First-principles data

NbSiC2 (No. 186) / GGA-PBE / density of states within about 0.2 eV of the Fermi level: 0.438 states/eV per atom
PdCuSn2 (No. 164) / PW91 / density of states within about 0.2 eV of the Fermi level: 0.335 states/eV per atom / mean Fermi velocity: 10.12 10⁵ m/s
NbGa3 (I4/mmm) / GGA-PBEsol / density of states within about 0.2 eV of the Fermi level: 0.159 states/eV per atom / mean Fermi velocity: 3.501 10⁵ m/s / shear modulus (Hill average): 97.86 GPa / Young's modulus (Hill average): 237.6 GPa / elastic constant C11: 261.8 GPa / elastic constant C12: 108.3 GPa
YC6 (No. 221) / SCAN / density of states within about 0.2 eV of the Fermi level: 0.290 states/eV per atom
AgTaW2 (Cmm2) / PBEsol+SOC / density of states within about 0.2 eV of the Fermi level: 0.621 states/eV per atom / mean Fermi velocity: 4.639 10⁵ m/s
CdO (No. 225), ε_biax = -1.5% in the (111) plane / DFT-LDA (remark: doubtful) / density of states within about 0.2 eV of the Fermi level: 0.043 states/eV per atom
B2 CdAg / GGA-PBEsol / density of states within about 0.2 eV of the Fermi level: 0.249 states/eV per atom / mean Fermi velocity: 14.65 10⁵ m/s / shear modulus (Hill average): 21.43 GPa / Young's modulus (Hill average): 60.03 GPa / elastic constant C11: 103.9 GPa / elastic constant C12: 98.48 GPa
Zr2TaHfN4 (No. 187), cell parameters taken from Zr2TaNbN4 / GGA-PBE / density of states within about 0.2 eV of the Fermi level: 0.361 states/eV per atom
D022 NbPd3 (I4/mmm) / GGA-PBE / density of states within about 0.2 eV of the Fermi level: 0.468 states/eV per atom / mean Fermi velocity: 4.579 10⁵ m/s
Zr2RuN (No. 194), cell parameters taken from Zr2RuC / AM05 / density of states within about 0.2 eV of the Fermi level: 0.418 states/eV per atom
SnAs (No. 107) / GGA-PBE / density of states within about 0.2 eV of the Fermi level: 0.281 states/eV per atom / mean Fermi velocity: 12.69 10⁵ m/s / Drude plasma energy (mean over directions): 6.913 eV / Drude plasma energy (in the basal plane): 8.271 eV / Drude plasma energy (along c): 2.557 eV / resistivity times mean free path, ρλ (mean over directions): 13.47 10⁻¹⁶ Ω m²
Tl (P63/mmc) / optB88-vdW / density of states within about 0.2 eV of the Fermi level: 0.451 states/eV per atom / mean Fermi velocity: 10.36 10⁵ m/s